HfTiSi (P4/nmm), (101) surface, 9.9 Å film / HSEsol+SOC / E_vac − E_F 3.1 eV
Nb4PdPt3Ge4 (Pm) / r2SCAN+SOC / average DOS within approximately ±0.4 eV of the Fermi level 0.551 states/eV per atom / NbPtGe–NbPdGe mixing energy (Pnma endmembers as reference) -3.782 meV atom⁻¹
Au3GaAl2 (P21/m), neutral Ga-on-Al antisite (8-fold site), 24-atom cell / HSE06 hybrid DFT / average DOS within approximately ±0.4 eV of the Fermi level 0.229 states/eV per atom
CsPbAs (Cm), K incorporated on the Cs sublattice, 1 in 12 / r2SCAN meta-GGA / substitution energy 0.1 eV
Pd6Cu5Ge (Cmmm), (010) surface, 18.9 Å film / DFT (PBEsol) (remark: doubtful) / average DOS within approximately ±0.2 eV of the Fermi level 0.330 states/eV per atom
La2Zn5Sn (P21/m), neutral Zn-on-Sn antisite defect, 32-atom cell, from the pure elements / HSE06 hybrid DFT (remark: doubtful: it includes the strain energy of another functional's geometry) / formation enthalpy 1.3 eV
Ga8N3P3Sb2 (P1) / r2SCAN+SOC / average DOS within approximately ±0.4 eV of the Fermi level 0.088 states/eV per atom
NiSnSb2 (P3m1) / DFT (PBEsol) (remark: without LO-TO splitting) / maximum zone-center phonon frequency (no LO-TO splitting) 229 cm^-1
Hf4RuRh3 (I4/mmm), Nb substituting for Hf, 1 in 16 / MACE-MPA-0 (machine-learned potential) / substitution energy 1.4 eV
ScNiC2 (P4/nmm) / r2SCAN+rVV10 / E_f -0.4 eV/atom
PtPd4Cu4 (I4/mmm), (001) surface, 3.7 Å film / HSE06 hybrid DFT / average DOS within approximately ±0.2 eV of the Fermi level 0.560 states/eV per atom
FeCoSn4 (I422), neutral vacant Sn site, 24-atom cell, from the pure elements / vdW-DF-cx (remark: doubtful: it includes the strain energy of another functional's geometry) / formation enthalpy 1.4 eV